Calculations on uzonite (tetraarsenic pentasulfide) with DD-r2SCANH with spin-orbit coupling yield a computed bandgap energy of 3.01 eV.